Cd5S3Se2 (space group I-4m2, tetragonal), [001] axis strained by +2%, remaining dimensions unchanged by HSE06 → wavenumber of the lowest-lying optical phonon at the Brillouin zone centre (negative if imaginary) 39.63 cm^-1